DFT results

Calculations on tetragonal O₈ScV₂Y (I4̄, #82) with GGA-PBEsol yield a formation energy of -3.0 eV/atom.
Calculations on orthorhombic Ag₃Se₂TaTe₂ (Cmm2, #35) with PET-MAD-S 1.6 (machine-learned potential) yield a formation energy of -0.4 eV/atom.
Calculations on rhombohedral Al₇As₅P₂ (R3m, #160) with GGA-PBEsol yield a formation energy of -0.5 eV/atom.
Calculations on Ba2Ag2Bi2Se5S (Pm) with GGA-PBEsol yield a formation energy of -0.9 eV/atom.
With HSE, we obtain for tetragonal copper tantalum nitride (CuTaN₂) (I4₁/amd, #141) a formation energy of -0.5 eV/atom.
Calculations on trigonal H₂In₂Sr (P3̄m1, #164) with optB88-vdW yield a formation energy of -0.3 eV/atom.
Calculations on rhombohedral Al₂BiLiO₆ (R3, #146) with MACE-MPA-0+D3(BJ) (machine-learned potential) yield a formation energy of -2.3 eV/atom.
Calculations on orthorhombic CsH₄KRb₂ (Cmmm, #65) with LDA yield a formation energy of -0.1 eV/atom.
With PET-OMAD-S (machine-learned potential), we obtain for trigonal CHfMoN (P31m, #157) a formation energy of -0.6 eV/atom.
With LAK, we obtain for orthorhombic BeCd₄SeTe₄ (Imm2, #44) (remark: doubtful: it includes the strain energy of another functional's geometry) a formation energy of -0.5 eV/atom.
With WC, we obtain for orthorhombic Ge₂Pd₃Ru₃Si (Amm2, #38) (remark: doubtful: it includes the strain energy of another functional's geometry) a formation energy of -0.3 eV/atom.
Calculations on trigonal Al₃As₃S₂SeSi₃ (P31m, #157) with PET-OMat-S+D3(BJ) (machine-learned potential) yield a formation energy of -0.4 eV/atom.
Calculations on rhombohedral CdGa₄Sb₄Te (R3m, #160) with PET-OMat-S+D3(BJ) (machine-learned potential) yield a formation energy of -0.1 eV/atom.
Calculations on Ba2IrZnN (P4/mmm) with GGA-PBEsol yield a formation energy of -0.4 eV/atom.
With HSE, we obtain for MgLaGe2 (P4/mmm) a formation energy of -0.5 eV/atom.
Calculations on SrAg5 (F-43m) with WC yield a formation energy of -0.1 eV/atom.